First-principles data

Calculations on Ca2ScSbO6 in R3 with HSE06 yield a formation energy of -2.77 eV/atom. With r²SCAN, we obtain for ZnBe2N2 in R-3m a formation energy of -0.71 eV/atom.